First-principles data

Task: estimate the MACE-MPA-0 (machine-learned potential) result for a neutral Au monovacancy in SrAu₂O₄ (space group I4₁/a) (28-atom simulation cell, with respect to the elemental phases).
Answer: E_f 3.5 eV

Task: estimate the DFT (PBE) result for a neutral Mg monovacancy in MgCu₂ (space group Fd-3m) (24-atom cell, Cu-rich growth conditions).
Answer: E_f 1.1 eV

Task: estimate the vdW-DF-C09 result for a neutral Sb monovacancy (site 3 of 4) in Sb₄Te₃Se₃ (space group P1) (30-atom simulation cell, with respect to the elemental phases) (remark: doubtful: it includes the strain energy of another functional's geometry).
Answer: E_f 1.4 eV

Q: What does DFT (PBEsol) give for a neutral Li-on-Te antisite in KLiTe (space group P4/nmm) (+1.5% biaxial (001) strain, 24-atom supercell, elemental reference states)?
A: The E_f is 4.6 eV.

Q: What does DFT (PBEsol) give for a neutral Bi monovacancy in PtBi₂ (space group I4/mmm) (27-atom cell, Bi-rich growth conditions) (remark: doubtful)?
A: The E_f is 0.4 eV.

Q: What does DFT (PBEsol) give for a neutral S-on-Se antisite in GeSiS₂Se₂ (space group C2) (30-atom simulation cell, with respect to the elemental phases) (remark: doubtful: it includes the strain energy of another functional's geometry)?
A: The E_f is -0.5 eV.

Q: What does PET-OMAD-S (machine-learned potential) give for a neutral Mg monovacancy (site 4 of 7) in Mg₁₄MoGa (space group Amm2) (32-atom simulation cell, with respect to the elemental phases)?
A: The E_f is 0.8 eV.

Task: estimate the MACE-MPA-0 (machine-learned potential) result for a neutral Pd-on-Pb antisite in Pb2Pd3As (space group R-3m) (24-atom cell, from the pure elements).
Answer: E_f 0.1 eV

Q: What does MACE-MPA-0 (machine-learned potential) give for a neutral W monovacancy in WMoS₄ (space group P-3m1) (36-atom simulation cell, with respect to the elemental phases) (remark: doubtful: it includes the strain energy of another functional's geometry)?
A: The E_f is 5.0 eV.

Task: estimate the WC result for a neutral Sn self-interstitial in SnSi₃ (space group R-3m) (32-atom cell, Sn-rich growth conditions) (remark: doubtful: it includes the strain energy of another functional's geometry).
Answer: E_f 2.9 eV

Task: estimate the SevenNet-0 (machine-learned potential) result for a neutral Si-on-Mo antisite in W₂MoSi₆ (space group C222) (36-atom simulation cell, with respect to the elemental phases).
Answer: E_f 2.3 eV

Task: estimate the PET-OMat-S (machine-learned potential) result for a neutral Pd-on-Fe antisite in FePd (space group P6₃/mmc) (36-atom cell, Fe-rich growth conditions).
Answer: E_f -0.4 eV

Task: estimate the PBE+D3(BJ) result for a neutral Ge-on-S antisite in GeS₂ (space group P4₂/nmc) (24-atom cell, S-rich growth conditions).
Answer: E_f 2.6 eV

Q: What does DFT (PBEsol) give for a neutral Ni vacancy in CoNiSi4 (space group R-3m) (24-atom cell, from the pure elements)?
A: The E_f is 2.8 eV.

Q: What does DFT (PBEsol) give for a neutral Al self-interstitial in Al₃As₂Sb (space group P3m1) (24-atom simulation cell, with respect to the elemental phases)?
A: The E_f is 2.3 eV.

Task: estimate the SevenNet-0 (machine-learned potential) result for a neutral O monovacancy in alpha-PbO2-type GeO₂ (24-atom cell, O-rich growth conditions).
Answer: E_f 4.4 eV

Q: What does DFT (PBEsol) give for a neutral H interstitial defect in ScInSiGeO₇ (space group P1) (33-atom simulation cell, with respect to the elemental phases)?
A: The E_f is 1.2 eV.

Q: What does rev-vdW-DF2 give for a neutral In-on-Al antisite (site 1 of 2) in ScInAl₂O₆ (space group R3) (40-atom simulation cell, with respect to the elemental phases) (remark: doubtful: it includes the strain energy of another functional's geometry)?
A: The E_f is 4.9 eV.

Q: What does WC give for a neutral O monovacancy in MnHfO₃ (space group R3c) (40-atom simulation cell, with respect to the elemental phases) (remark: doubtful: it includes the strain energy of another functional's geometry)?
A: The E_f is 6.2 eV.

Q: What does PET-OMat-S (machine-learned potential) give for a neutral Ba monovacancy in Ba₂TiO₄ (space group I4/mmm) (35-atom simulation cell, with respect to the elemental phases)?
A: The E_f is 7.2 eV.

Q: What does DFT (PBE) give for a neutral Zr-on-Al antisite (next to 8 Al, 2 W and 2 Zr) in ZrWAl₆ (space group C2/m) (+1% biaxial strain in the (001) plane ({101} in the parent tetragonal cell), 24-atom supercell, referenced to the pure elements) (remark: doubtful: it includes the strain energy of another functional's geometry)?
A: The E_f is 0.3 eV.

Q: What does DFT (PBE) give for a neutral N monovacancy in rock-salt ScN (space group Fm-3m) (54-atom cell, Sc-rich growth conditions)?
A: The E_f is -0.7 eV.

Task: estimate the MACE-MPA-0+D3(BJ) (machine-learned potential) result for a neutral O monovacancy (site 2 of 2) in LaScNb₂O₈ (space group I-4) (24-atom simulation cell, with respect to the elemental phases).
Answer: E_f 5.1 eV

Task: estimate the DFT (PBE) result for a neutral Ga vacancy (next to 1 As and 3 P) in Ga3Al2P4As (space group Imm2) (30-atom cell, from the pure elements).
Answer: E_f 4.1 eV

Q: What does PET-OMat-S (machine-learned potential) give for a neutral Cs monovacancy (13-fold site) in Cs₄Au₆S₅ (space group P31m) (30-atom simulation cell, with respect to the elemental phases)?
A: The E_f is 2.5 eV.

Task: estimate the DFT (PBEsol) result for a neutral In-on-Co antisite in Co3In2S2 (space group R-3m) (28-atom cell, from the pure elements).
Answer: E_f 1.7 eV

Q: What does PET-OMAD-S (machine-learned potential) give for a neutral Al monovacancy in MgAlB₄ (space group Immm) (24-atom simulation cell, with respect to the elemental phases)?
A: The E_f is 1.8 eV.

Task: estimate the PET-MAD-S 1.6 (machine-learned potential) result for a neutral B self-interstitial in omega-WB₂ (48-atom cell, B-rich growth conditions).
Answer: E_f 3.2 eV

Q: What does DFT (PBEsol) give for a neutral Li-on-Rh antisite (14-fold site) in Li2ZrRh4Bi (space group R-3m) (32-atom cell, from the pure elements) (remark: doubtful: it includes the strain energy of another functional's geometry)?
A: The E_f is 0.2 eV.

Q: What does DFT (PBE) give for a neutral Hf vacancy in a sheet of HfSTe (under +2.4% of biaxial strain in its plane, 36-atom cell, from the pure elements) (remark: doubtful: it includes the strain energy of another functional's geometry)?
A: The E_f is 4.3 eV.

Q: What does DFT (PBEsol) give for a neutral Ru monovacancy in B20 RuSi (32-atom cell, Si-rich growth conditions) (remark: doubtful: it includes the strain energy of another functional's geometry)?
A: The E_f is 0.4 eV.

Task: estimate the SCAN result for a neutral Bi-on-Se antisite (site 3 of 3) in nevskite (BiSe) (36-atom cell, Bi-rich growth conditions) (remark: doubtful: it includes the strain energy of another functional's geometry).
Answer: E_f 0.4 eV